crystal	space group	case	functional	remark	result
rhombohedral Rb3SbF6	R3	Hf_Sb, 1 in 4	AM05	doubtful	net μ_spin per cell 0.939 Bohr magnetons
antifluorite Li2O	-	Hg_Li, 1 in 32	LDA (VWN)	-	net μ_spin per cell 1 Bohr magnetons; largest local magnetic moment (spin contribution) 0.196 Bohr magnetons
SrBi2Al2O7	R32	neutral Bi vacancy, 48-atom cell	DFT (LDA)	-	net μ_spin per cell 2.999 Bohr magnetons; largest local magnetic moment (spin contribution) 0.606 Bohr magnetons
stannite Cu2HgGeS4	I-42m	Na_Ge, 1 in 4	DFT-PBEsol	doubtful	net μ_spin per cell 1.009 Bohr magnetons